Computed values

With DFT (r2SCAN), we obtain for amorphous SiO2/largely crystalline HfO2 with an oxide layer of 50% Ba and 50% Te (remark: a learned potential made the glass) a ΔVt of -1.042 V, an added thickness of 3.346 angstrom and a per-cation energy referenced to the corresponding crystalline oxide of -1.113 eV. With r²SCAN+rVV10 with HSE06 band edges, we obtain for a δ-NbN(100) contact to AlInP2(100) [zincblende (110)] (remark: this method failed a lab check: a barrier's change between two metals on one substrate) a barrier height Φ_Bn of 0.91 eV and a barrier height Φ_Bp of 1.28 eV. With r²SCAN+rVV10 with HSE06 band edges, we obtain for F-43m CuCl(100) on Cmc21 SrBi2Ta2O9(100) a valence band offset (CuCl relative to SrBi2Ta2O9) of 2.73 eV and a conduction band offset (CuCl relative to SrBi2Ta2O9) of 1.36 eV. Calculations on the junction between KTaxNb1−xO3 (x = 0.75) and NaNbO3 grown on SrTiO3(001) with a dielectric-dependent hybrid + SOC yield a valence band offset (KTa0.75Nb0.25O3 relative to NaNbO3) of -0.063 eV, a calculated band gap of KTa0.75Nb0.25O3 of 3.551 eV and a calculated band gap of NaNbO3 of 3.481 eV. Calculations on a film of trigonal Si3N4(10-10) on cubic ZnS(110) with r²SCAN+rVV10 yield an ideal work of separation of 1.74 J/m^2, a shortest interatomic distance across the interface of 1.98 angstrom and a potential step due to the interface dipole of -0.94 eV. With hybrid DFT (HSE06), we obtain for MgSiAs2(110) on ZnSiAs2(110) (remark: this method missed its lab check) a valence band offset (MgSiAs2 relative to ZnSiAs2) of -0.39 eV and a conduction band offset (MgSiAs2 relative to ZnSiAs2) of -0.34 eV. With r²SCAN+rVV10 with HSE06 band edges, we obtain for Bi2O2S(110) on Ge2Sb2Te5(0001) a valence band offset (Bi2O2S relative to Ge2Sb2Te5) of -0.48 eV. Calculations on Pnma LaFeO3(100) on Cmce BaSiN2(010) with r²SCAN+rVV10 with HSE06 band edges yield a valence band offset (LaFeO3 relative to BaSiN2) of -2.15 eV and a conduction band offset (LaFeO3 relative to BaSiN2) of -2.63 eV. Calculations on CdSe(000-1) covered by Hf5Ge3 with r²SCAN with HSE06 band edges (remark: this method failed its lab check) yield a barrier height Φ_Bn of -0.42 eV and a barrier height Φ_Bp of 1.83 eV. Calculations on Si(110)/SiO2 interface with interstitial Na, abrupt model (1.59×10¹⁴/cm²) with DFT (r2SCAN) (remark: a lone dopant may differ; an idealized interface; this method failed its lab check) yield a segregation energy from bulk Si of -2.55 eV. Calculations on a Ta(110) contact to Gd2O3(110) with r²SCAN+rVV10 with HSE06 band edges (remark: this method failed a lab check: a barrier's change between two metals on one substrate; 4f levels left out) yield a barrier height Φ_Bn of 1.15 eV and a barrier height Φ_Bp of 4.24 eV. Calculations on a film of CrSb(0001) on tetragonal HfO2(101) with r²SCAN+rVV10 yield a shortest interatomic distance across the interface of 2.00 angstrom and a potential step due to the interface dipole of 0.51 eV. With r²SCAN+rVV10 with HSE06 band edges, we obtain for R-3m RbNdSe2(10-14) on I-42d CuGaTe2(110) (remark: 4f levels left out) a valence band offset (RbNdSe2 relative to CuGaTe2) of -0.97 eV and a conduction band offset (RbNdSe2 relative to CuGaTe2) of 0.34 eV. Calculations on the junction between InAs1−xPx (x = 0.875) and Zn0.125Mg0.875S0.75Te0.25 grown on CdS0.9375Te0.0625(110) with HSE06 + SOC (remark: this method failed a lab check: barrier for electrons) yield a conduction band offset (Zn0.125Mg0.875S0.75Te0.25 relative to InAs0.125P0.875) of 0.807 eV. With r²SCAN+rVV10, we obtain for P6/mmm TaB2(10-11) on I4/mmm Bi2O2Te(112) (remark: this method failed a lab check: work of separation) an ideal work of separation of 0.92 J/m^2. With r²SCAN+rVV10, we obtain for P63mc Ru7B3(10-10) on P2/c InTaO4(010) a shortest interatomic distance across the interface of 1.44 angstrom and a potential step due to the interface dipole of 0.37 eV.